DFT results

VTlC2 (R3m); AM05 (remark: doubtful); harmonic mean of the directional hole effective masses 0.585 m_e